First-principles data

r2SCAN predicts that GaCo₃Sc₂ (R-3m, no. 166) has a net magnetic moment μ of 0.62 μ_B/atom.
HSE06 gives PtHgCuO₄ (Imma, no. 74) a magnitude of the largest Cu magnetic moment within atomic spheres of 0.73 μ_B and a magnitude of the largest O magnetic moment within atomic spheres of 0.12 μ_B.
r2SCAN gives La3Pt4In2Ge2 (P-3m1) an electronic DOS at the Fermi energy of 0.41 per eV per atom.
r2SCAN gives Ga₂Nb₄CN (P-3m1, no. 164) a worst-axis resistivity scaling figure of merit ρ0 × λ of 81.6 ×10⁻¹⁶ Ω m².
r2SCAN gives Sn₂Au₄La₃ (C2/m, no. 12) a La 5d electron count per atom (filled states) of 2.1, a DOS-weighted average of E − EF over occupied La 5d states of -2.58 eV, a La 4f electron count per atom (filled states) of 0.2, a DOS-weighted average of E − EF over occupied La 4f states of -1.84 eV, an Au 5d electron count per atom (filled states) of 9.6 and a DOS-weighted average of E − EF over occupied Au 5d states of -4.74 eV.
r2SCAN predicts that hexagonal holmium hydroxide has a ⟨q_Bader⟩(Ho) of 2.27 e, a ⟨q_Bader⟩(O) of -1.30 e and a ⟨q_Bader⟩(H) of 0.55 e.
r2SCAN gives Na₅GeAs₃ (P2₁/c, no. 14) an elastic constant C44 of 15.9 GPa, an elastic constant C55 of 16.5 GPa, an elastic constant C66 of 20.7 GPa, an elastic constant C15 of -2.0 GPa, an elastic constant C25 of 1.1 GPa and an elastic constant C35 of 5.1 GPa.
r2SCAN gives YLuO₃ (C2, no. 5) an effective mass of electrons along the crystallographic b axis of 0.52 m_e and an effective electron mass m*e (⊥ to that direction) of 0.51 m_e.
r2SCAN predicts that Ta₁₄Zn₃S₂₄ (P1, no. 1) has a worst-axis resistivity scaling figure of merit ρ0 × λ of 672 ×10⁻¹⁶ Ω m².
r2SCAN gives La5Au2Sn (I4/mcm) a volume per atom of 31.1 A^3/atom.
r2SCAN gives CsAu (cesium auride) (Cmcm, no. 63) an E_f of -0.37 eV atom⁻¹.
r²SCAN+rVV10 gives C₁₄H₁₂CuN₄O₄ (C2/c, no. 15) an electron effective mass along the a axis of 13 m_e.
r2SCAN predicts that CaSiB (P-6m2, no. 187) has an absorption cross section per unit volume of a small sphere in water from 400 to 700 nm of 14 μm²/μm³ and an absorption cross section per unit volume of a small sphere in water from 700 to 1350 nm of 17 μm²/μm³.
r2SCAN gives Ag₂CaSbS₄ (I-4m2, no. 119) an imaginary part of the interband dielectric function at 3 eV of 10 and an imaginary part of the interband dielectric function at 5 eV of 6.7.
r2SCAN gives Sc₆Te₃SeS₂ (C2/m, no. 12) a lightness (L*) of 67, a colour parameter a* of 4, a yellowness (b*) of 17 and a colour coordinate C* (CIELAB) of 18.
r2SCAN gives Co₄FeTi (F-43m, no. 216) a d(log moment)/d(log volume) of 0.78 and a bulk modulus (K) of 187 GPa.
r2SCAN gives Y₂ON (R-3m, no. 166) an E_f of -2.59 eV atom⁻¹.
r2SCAN predicts that ZnNb₄ (C2/m, no. 12) has a volume per atom of 17.4 A^3/atom.
r²SCAN+rVV10 gives CoSrSi (P4/nmm, no. 129) a bare intraband plasma frequency ħω_p of 3.32 eV, a minimum Drude plasma frequency over polarization directions of 3.18 eV, an energy of the lowest plasmon mode of 12.78 eV, a −ε′/ε″ (633 nm) of 0.19, an absorptance averaged over the solar spectrum in the opaque limit of 51 % and a luminous transmittance of a 10 nm thick film of 46 %.
r²SCAN+rVV10 gives SnNaP (P3m1, no. 156) a volume per atom of 25.3 A^3/atom.
r2SCAN gives Na₂ClF₆ (P2₁/c, no. 14) a volume per atom of 13.8 A^3/atom.
r²SCAN+rVV10 predicts that BiInZr (I4/mmm, no. 139) has a computed E_gap of 0.00 eV.
r2SCAN gives Ga₈NiMg₂ (P4/mmm, no. 123) an imaginary part of the interband dielectric function at 3 eV of 12 and an imaginary part of the interband dielectric function at 5 eV of 3.6.
r2SCAN predicts that Pd₂BaGe (Cmcm, no. 63) has a Ba 5p electron count per atom (filled states) of 6.0, a DOS-weighted average of E − EF over occupied Ba 5p states of -14.17 eV, a Pd 4d electron count per atom (filled states) of 9.4, a DOS-weighted average of E − EF over occupied Pd 4d states of -3.25 eV, a Ge 4s electron count per atom (filled states) of 1.5 and a DOS-weighted average of E − EF over occupied Ge 4s states of -9.00 eV.